| crystal | space group | system | functional | remark | result |
|---|---|---|---|---|---|
| cubic InP | F-43m, No. 216 | interstitial Ag, μi = μi(pure element) for every species | rev-vdW-DF2 with HSE06 band edges | a lower state may be missing; not checked against measurements | formation energy with Fermi level in mid gap 1.33 eV; most stable charge with Fermi level in mid gap 1 e |
| uncovered (111) face of CoSi2 with a terminal silicon–cobalt–silicon trilayer | - | W atom (bonded to 6 C, and to Si of the surface) of intact adsorbed W(CO)6, at a coverage of 0.91/nm² | r²SCAN on r²SCAN+rVV10 geometries | partly dissociated, with a bond stretched by over 18%; at best metastable, as a reacted form is lower | Bader charge of W (ground state) 1.49 e; Bader charge of W (with the core hole, counting its charge) 1.15 e; adsorbate's gain of Bader electrons with the core hole (which overstates the charge transfer) 0.90 |
| [Ti(C2H3O2)(OH)3(H2O)] in water | - | distorted octahedral, singlet, ligand bound by 2 carboxyl O; ligand, in any protonation state: acetate | ωB97M-V/SMD//B3LYP-D4 with no outer waters | - | lowest Wiberg bond order from Ti to the ligand's carboxyl O 0.30; highest Wiberg bond order from Ti to the ligand's carboxyl O 0.38; lowest Wiberg bond order from Ti to hydroxide 0.97; highest Wiberg bond order from Ti to hydroxide 1.00; Wiberg bond order from Ti to water 0.23 |
| CH2C(CH)OH* dissociation to CH2C(CH)O* + H* at the (111) surface of rhodium | - | - | rev-vdW-DF2 | this method missed its lab check | activation barrier from the adsorbed reactant 0.85 eV |
| aqueous ligand substitution [Zr(OH)4(H2O)2] + CH2O2 → [Zr(CHO2)(OH)3(H2O)2] + H2O | - | ligand, in any protonation state: formate | PBE0-D3(BJ)/SMD//B3LYP-D4 with 12 explicit outer waters | not checked against measurements, and ωB97M-V/SMD's mean absolute error on binding constants is 1.8 log units | log10 of the equilibrium constant at 25 °C 5.3 |
| HfAl2O5 with an amorphous structure | - | reaction Hf-O + H2O → Hf-OH + H-O of one molecule with one Hf-O bond, for one 2 Å Hf–O linkage taken as typical, its attacked Hf having 7 bonds to O and its outgoing O having 1 to Al and 2 to Hf, at 103° and 121° to the linkage | rev-vdW-DF2 on r²SCAN+rVV10 geometries | not checked against measurements; a learned potential made the glass; the search is unsure in glasses with a metal | energy of the molecule beside the bond before it reacts (relative to the free gas and the empty glass) 0.23 eV |
| single W adatom on clean α-MoO3(010) | - | prior to any reaction with the substrate | r²SCAN+rVV10 | this method missed its lab check; an atom lies within the surface; rests on an intact structure that is metastable against reacting with the surface | binding energy against the free atom (positive if bound) 7.14 eV |
| α-Al2O3 | - | interstitial Cu | DFT-HSE06 | - | distance from the Cu atom to its nearest neighbour, O (charge +3) 1.91 Å; distance from the Cu atom to its nearest neighbour, O (charge +2) 1.91 Å; distance from the Cu atom to its nearest neighbour, O (charge +1) 2.02 Å; distance from the Cu atom to its nearest neighbour, O (charge -1) 2.01 Å |